Calculated properties

formula & space group & case & functional & remark & result \\
\hline
Hf8C4N3 & C2/m & - & v2-sregTM & - & D(E) averaged from about 0.4 eV below to about 0.4 eV above EF 0.241 states/eV per atom \\
Ba3Fe2O5Te & P4/mmm & - & PBEsol & not the ground state & D(E) averaged from about 0.4 eV below to about 0.4 eV above EF 0.468 states/eV per atom; spin polarisation of the electronic states near the Fermi level -23.16 %; maximum local spin moment 3.213 Bohr magnetons \\
MnRhP & P31m & copper dopant on a rhodium site (Cu_{Rh}), 1-in-9 replacement & PBEsol & - & D(E) averaged from about 0.4 eV below to about 0.4 eV above EF 0.473 states/eV per atom; spin polarisation of the electronic states near the Fermi level -47.26 %; total spin magnetic moment of the cell 26.4 Bohr magnetons; maximum local spin moment 3.070 Bohr magnetons \\
W2TiMoS8 & P3m1 & - & LDA & - & D(E) averaged from about 0.4 eV below to about 0.4 eV above EF 0.145 states/eV per atom \\